Computed values

crystal  space group  method  calculated maximum bandgap in the neighbourhood of the Fermi energy [eV]  calculated E_gap (HOMO-LUMO) [eV]  largest local spin magnetic moment μ_spin [μB]
Cd2Al3CrS8  R-3m  hybrid DFT (HSE06)  2.426  2.426  2.858